Calculated properties

Crystal; Symmetry; Method; Fixed-lattice zero-point renormalisation (ZPR) of the bandgap using r2SCAN phonons [meV]; Phonon-induced bandgap shift ΔEg at T = 300 K (r2SCAN phonons, no thermal expansion) [meV]
YSbO4; P2/c; r2SCAN's harmonic phonons; -543; -695